formula; space group; case; method; result
AlBP2; P3m1; -; HSE; lowest optical phonon at the zone centre (negative if imaginary) 85.59 cm⁻¹
Al6WO12; R-3; under 4 GPa; r²SCAN; "lowest optical phonon at the zone centre (negative if imaginary) 195.9 cm⁻¹; mean electronic relative permittivity 3.924; long-wavelength refractive index (mean over directions) 1.981; birefringence (extraordinary less ordinary index) -0.036"
La3O4Br; P4/mmm; -; r²SCAN; "lowest optical phonon at the zone centre (negative if imaginary) 30.28 cm⁻¹; mean electronic relative permittivity 4.076; long-wavelength refractive index (mean over directions) 2.019; birefringence (extraordinary less ordinary index) -0.156"
B2 NiMn; -; +1.5% strain applied along the [001] axis; BLYP; lowest optical phonon at the zone centre (negative if imaginary) 206.7 cm⁻¹
AgInSn; Ima2; -; GGA-PBEsol; "lowest optical phonon at the zone centre (negative if imaginary) 45.79 cm⁻¹; electron-phonon coupling constant λ 0.689; electrons' mean free path at 300 K 7.233 nm"
Y2GeS; I-42d; -; GGA-PBEsol; lowest optical phonon at the zone centre (negative if imaginary) 11.42 cm⁻¹
YBiO4; I4_1/amd; -; r²SCAN; "lowest optical phonon at the zone centre (negative if imaginary) -29.84 cm⁻¹; mean electronic relative permittivity 4.793; long-wavelength refractive index (mean over directions) 2.189"
LaPtSn; P-6m2; (11-20) plane strained biaxially by -3.6%; PET-MAD-S 1.6 (machine-learned potential); lowest optical phonon at the zone centre (negative if imaginary) 64.44 cm⁻¹
Hg2ZnSeTe2; I-4m2; -; LDA; lowest optical phonon at the zone centre (negative if imaginary) 24.79 cm⁻¹
Al2B3N5; I-4m2; under 5 GPa; GGA-PBEsol; lowest optical phonon at the zone centre (negative if imaginary) 204.5 cm⁻¹
RuPSe; P2_1/c; (001) plane strained biaxially by +2.25%; r²SCAN; lowest optical phonon at the zone centre (negative if imaginary) 134.5 cm⁻¹
ordered Sn0.6Si0.3Ge0.1; R3m; +1% strain applied along the [11-20] axis; MACE-MPA-0 (machine-learned potential); lowest optical phonon at the zone centre (negative if imaginary) 25.27 cm⁻¹
Y2Co2In; Immm; in the Y2Ir2In lattice; GGA-PBEsol; lowest optical phonon at the zone centre (negative if imaginary) 102.6 cm⁻¹
N; P6_3/mmc; +1.5% strain applied along the [11-20] axis; HSE06+D3; lowest optical phonon at the zone centre (negative if imaginary) -42.98 cm⁻¹
TaV4Mo3; P4/mmm; -; GGA-PBEsol; "lowest optical phonon at the zone centre (negative if imaginary) 119.5 cm⁻¹; resistivity from phonons at 300 K (in the basal plane) 11.42 μΩ cm; resistivity from phonons at 300 K (along c) 10.90 μΩ cm; electron-phonon coupling constant λ 0.734; electrons' mean free path at 300 K 5.582 nm"
Hg6S3Se2Te; P3m1; -; Stillinger-Weber (force field); lowest optical phonon at the zone centre (negative if imaginary) 22.38 cm⁻¹